Simulation summary

According to r2SCAN+rVV10, the 121Sb Mössbauer spectrum of Sb3As2 [R-3m] has a mean isomer shift against InSb of -2.63 mm/s.
According to r²SCAN, Ag12Al3Sn [P4/mmm] has a states at Fermi level with spin-orbit coupling of 0.31 per eV per atom.
At the r²SCAN level, F12Rb6Sn [R-3, #148] shows a volume of 22 Å³/atom.
According to HSE, FeO14Sr6Ti3 [P4mm, #99] has a computed band gap of 0.0 eV.
At the r²SCAN level, Fe2Ge7U3 [Cmmm, #65] shows a density of 9.96 g/cm³.
According to r²SCAN, HfOZr [P2_1/c, #14] has a mean Bader charge (Hf) of 0.62 e, a mean Bader charge (Zr) of 0.87 e and a mean Bader charge (O) of -1.49 e.
At the r²SCAN level, PtSrZn4 [P-6m2, #187] shows a states at the Fermi level per eV per atom of its element (Sr 4d) of 0.91, a states at the Fermi level per eV per atom of its element (Pt 5d) of 0.34 and a states at the Fermi level per eV per atom of its element (Zn 3d) of 0.011.
At the r2SCAN+rVV10 level, LaSnTe3 [C2/m, #12] shows an elastic constant (C46) of 0.2 GPa.